Crystal; Space group; Theory; Result; lab value
Y2ZrS5; Pnma; r²SCAN shifted to the HSE06 gap; "long-wavelength refractive index 2.79; electronic contribution to the dielectric constant 7.81; real part of the complex refractive index at 589 nm 3.04; birefringence Δn at long wavelengths 0.066; Δn(589 nm) 0.096; optical absorption edge at 1 μm⁻¹ (direct transitions only) 2.54 eV"; -
C15H11IO2S; #2; r²SCAN+rVV10 shifted to the HSE06 gap; "long-wavelength refractive index 1.92; electronic contribution to the dielectric constant 3.68; real part of the complex refractive index at 589 nm 2.01; birefringence Δn at long wavelengths 0.547; Δn(589 nm) 0.684; Abbe number 12"; -
Ra2OsH6; #225; r²SCAN shifted to the HSE06 gap; "long-wavelength refractive index 2.06; electronic contribution to the dielectric constant 4.23; real part of the complex refractive index at 589 nm 2.12; Abbe number 23; optical absorption edge at 1 μm⁻¹ (direct transitions only) 3.37 eV; calculated optical absorption onset relative to Eg 0.43 eV"; -
SrNiP2O7; #14; r²SCAN+U shifted to the HSE06 gap; "long-wavelength refractive index 1.66; electronic contribution to the dielectric constant 2.74; real part of the complex refractive index at 589 nm 1.67; birefringence Δn at long wavelengths 0.009; Δn(589 nm) 0.009; Abbe number 67"; -
lithium peroxide (Li2O2); #187; r²SCAN shifted to the HSE06 gap; "long-wavelength refractive index 1.64; electronic contribution to the dielectric constant 2.69; real part of the complex refractive index at 589 nm 1.66; birefringence Δn at long wavelengths 0.368; Δn(589 nm) 0.385; Abbe number 56"; -
Rb3Y(BO3)2; #164; r²SCAN shifted to the HSE06 gap; "long-wavelength refractive index 1.65; electronic contribution to the dielectric constant 2.71; real part of the complex refractive index at 589 nm 1.66; birefringence Δn at long wavelengths 0.042; Δn(589 nm) 0.044; Abbe number 57"; -
Na3BaSr2BiAs2; #38; r²SCAN+rVV10 shifted to the HSE06 gap; "long-wavelength refractive index 2.93; electronic contribution to the dielectric constant 8.56; real part of the complex refractive index at 589 nm 3.67; birefringence Δn at long wavelengths 0.038; Δn(589 nm) 0.450; optical absorption edge at 1 μm⁻¹ (direct transitions only) 1.50 eV"; -
Ca2AgO2(AsO4); #36; r²SCAN shifted to the HSE06 gap; "long-wavelength refractive index 1.93; electronic contribution to the dielectric constant 3.73; real part of the complex refractive index at 589 nm 2.02; birefringence Δn at long wavelengths 0.354; Δn(589 nm) 0.458; Abbe number 12"; -
ordered Mg0.5Hg0.5Te; #156; r²SCAN+rVV10 shifted to the HSE06 gap; "long-wavelength refractive index 2.79; electronic contribution to the dielectric constant 7.78; real part of the complex refractive index at 589 nm 3.02; birefringence Δn at long wavelengths 0.101; Δn(589 nm) 0.033; optical absorption edge at 1 μm⁻¹ (direct transitions only) 1.06 eV"; -
C14H11Cl2NO; #9; r²SCAN+rVV10 shifted to the HSE06 gap; "long-wavelength refractive index 1.80; electronic contribution to the dielectric constant 3.24; real part of the complex refractive index at 589 nm 1.85; birefringence Δn at long wavelengths 0.149; Δn(589 nm) 0.172; Abbe number 23"; -
Y6NpO12; R-3; r²SCAN shifted to the HSE06 gap; "long-wavelength refractive index 1.97; electronic contribution to the dielectric constant 3.88; real part of the complex refractive index at 589 nm 2.01; birefringence Δn at long wavelengths 0.052; Δn(589 nm) 0.056; Abbe number 36"; -
AgCu2PS4; I-42m; r²SCAN shifted to the HSE06 gap; "long-wavelength refractive index 2.70; electronic contribution to the dielectric constant 7.28; real part of the complex refractive index at 589 nm 2.94; birefringence Δn at long wavelengths 0.004; Δn(589 nm) 0.024; optical absorption edge at 1 μm⁻¹ (direct transitions only) 2.60 eV"; -
PbCo2V2O8; #110; r²SCAN+U shifted to the HSE06 gap; "long-wavelength refractive index 2.25; electronic contribution to the dielectric constant 5.04; real part of the complex refractive index at 589 nm 2.34; birefringence Δn at long wavelengths 0.035; Δn(589 nm) 0.035; Abbe number 17"; -
ordered RbYTe1.5Se0.5; #156; r²SCAN+rVV10 shifted to the HSE06 gap; "long-wavelength refractive index 2.42; electronic contribution to the dielectric constant 5.84; real part of the complex refractive index at 589 nm 2.67; birefringence Δn at long wavelengths 0.121; Δn(589 nm) 0.217; optical absorption edge at 1 μm⁻¹ (direct transitions only) 2.89 eV"; -
Li3TbSc2Se6; #12; r²SCAN shifted to the HSE06 gap; "long-wavelength refractive index 2.57; electronic contribution to the dielectric constant 6.59; real part of the complex refractive index at 589 nm 2.80; birefringence Δn at long wavelengths 0.154; Δn(589 nm) 0.237; optical absorption edge at 1 μm⁻¹ (direct transitions only) 3.03 eV"; -
Ba2Fe2As2N; #12; r²SCAN shifted to the HSE06 gap; "long-wavelength refractive index 3.35; electronic contribution to the dielectric constant 11.2; real part of the complex refractive index at 589 nm 4.08; birefringence Δn at long wavelengths 0.493; Δn(589 nm) 1.749; optical absorption edge at 1 μm⁻¹ (direct transitions only) 1.52 eV"; -
NaFeV2O7; #5; r²SCAN+U shifted to the HSE06 gap; "long-wavelength refractive index 2.11; electronic contribution to the dielectric constant 4.43; real part of the complex refractive index at 589 nm 2.20; birefringence Δn at long wavelengths 0.109; Δn(589 nm) 0.118; Abbe number 16"; -
BaSrCdSb2; #36; r²SCAN+rVV10 shifted to the HSE06 gap; "long-wavelength refractive index 3.19; electronic contribution to the dielectric constant 10.2; real part of the complex refractive index at 589 nm 4.16; birefringence Δn at long wavelengths 0.128; Δn(589 nm) 0.755; optical absorption edge at 1 μm⁻¹ (direct transitions only) 1.18 eV"; -
C2H10F7N2Ta; #15; r²SCAN+rVV10 shifted to the HSE06 gap; "long-wavelength refractive index 1.50; electronic contribution to the dielectric constant 2.24; real part of the complex refractive index at 589 nm 1.51; birefringence Δn at long wavelengths 0.014; Δn(589 nm) 0.014; Abbe number 81"; -
AlMoSbO6; #163; r²SCAN shifted to the HSE06 gap; "long-wavelength refractive index 2.17; electronic contribution to the dielectric constant 4.72; real part of the complex refractive index at 589 nm 2.33; birefringence Δn at long wavelengths 0.038; Δn(589 nm) 0.104; optical absorption edge at 1 μm⁻¹ (direct transitions only) 2.00 eV"; -
LuSb2O4I; #123; r²SCAN shifted to the HSE06 gap; "long-wavelength refractive index 2.59; electronic contribution to the dielectric constant 6.70; real part of the complex refractive index at 589 nm 2.92; birefringence Δn at long wavelengths 0.095; Δn(589 nm) 0.193; optical absorption edge at 1 μm⁻¹ (direct transitions only) 2.13 eV"; -
ZnInGaS4; #82; r²SCAN shifted to the HSE06 gap; "long-wavelength refractive index 2.32; electronic contribution to the dielectric constant 5.38; real part of the complex refractive index at 589 nm 2.44; birefringence Δn at long wavelengths 0.008; Δn(589 nm) 0.005; Abbe number 15"; -
BaAgZnF6; #5; r²SCAN shifted to the HSE06 gap; "long-wavelength refractive index 1.54; electronic contribution to the dielectric constant 2.38; real part of the complex refractive index at 589 nm 1.57; birefringence Δn at long wavelengths 0.124; Δn(589 nm) 0.151; Abbe number 22"; -
Fr3Al2H9; P63/mmc; r²SCAN shifted to the HSE06 gap; "long-wavelength refractive index 1.76; electronic contribution to the dielectric constant 3.09; real part of the complex refractive index at 589 nm 1.80; birefringence Δn at long wavelengths 0.027; Δn(589 nm) 0.030; Abbe number 29"; -
yttrium fluorocarbonate (Y(CO3)F); #189; r²SCAN shifted to the HSE06 gap; "long-wavelength refractive index 1.73; electronic contribution to the dielectric constant 2.98; real part of the complex refractive index at 589 nm 1.74; birefringence Δn at long wavelengths 0.083; Δn(589 nm) 0.088; Abbe number 63"; -
arsenic trioxide (As2O3); #5; r²SCAN+rVV10 shifted to the HSE06 gap; "long-wavelength refractive index 1.89; electronic contribution to the dielectric constant 3.57; real part of the complex refractive index at 589 nm 1.93; birefringence Δn at long wavelengths 0.106; Δn(589 nm) 0.118; Abbe number 29"; "As2O3 (claudetite, P21/c): size of the birefringence 0.14 (greatest minus least index); As2O3 (phase not stated): refractive index 1.755 (at 589 nm, 3-coordinate polymorph)"
LiBaGaF6; #149; r²SCAN shifted to the HSE06 gap; "long-wavelength refractive index 1.44; electronic contribution to the dielectric constant 2.07; real part of the complex refractive index at 589 nm 1.44; birefringence Δn at long wavelengths 0.010; Δn(589 nm) 0.010; Abbe number 100"; -
Na3PmCl6; #146; r²SCAN+rVV10 shifted to the HSE06 gap; "long-wavelength refractive index 1.65; electronic contribution to the dielectric constant 2.72; real part of the complex refractive index at 589 nm 1.67; birefringence Δn at long wavelengths 0.005; Δn(589 nm) 0.005; Abbe number 42"; -
strontium zirconate (SrZrO3); #167; r²SCAN shifted to the HSE06 gap; "long-wavelength refractive index 1.98; electronic contribution to the dielectric constant 3.92; real part of the complex refractive index at 589 nm 2.02; birefringence Δn at long wavelengths 0.027; Δn(589 nm) 0.029; Abbe number 38"; -
AuGaS2; #166; r²SCAN shifted to the HSE06 gap; "long-wavelength refractive index 2.77; electronic contribution to the dielectric constant 7.69; real part of the complex refractive index at 589 nm 3.03; birefringence Δn at long wavelengths 0.303; Δn(589 nm) 0.258; optical absorption edge at 1 μm⁻¹ (direct transitions only) 2.46 eV"; -
Rb4AuI2Br; P2/m; r²SCAN+rVV10 shifted to the HSE06 gap; "long-wavelength refractive index 1.78; electronic contribution to the dielectric constant 3.19; real part of the complex refractive index at 589 nm 1.85; birefringence Δn at long wavelengths 0.007; Δn(589 nm) 0.011; Abbe number 16"; -
KTiBr3; P1; r²SCAN+U+rVV10 shifted to the HSE06 gap; "long-wavelength refractive index 1.83; electronic contribution to the dielectric constant 3.34; real part of the complex refractive index at 589 nm 1.87; birefringence Δn at long wavelengths 0.065; Δn(589 nm) 0.081; optical absorption edge at 1 μm⁻¹ (direct transitions only) 3.67 eV"; -